intermetallic Ba₂In₅Al₂Ga (space group #115)
functional: GGA-PBEsol
density of states N(E) averaged over approximately E_F ± 0.4 eV: 0.290 states/eV per atom
energy relative to the composition-weighted average of Ba₂In₅Al₃ and Ba₂In₅Ga₃ in their P-4m2 forms: -1.930 meV/atom

barium iridium oxide Ba₂Ir₃O₉ (space group #197), oxygen-site fluorine (site 1 of 2), 1 out of 18
functional: HSE
density of states N(E) averaged over approximately E_F ± 0.4 eV: 0.252 states/eV per atom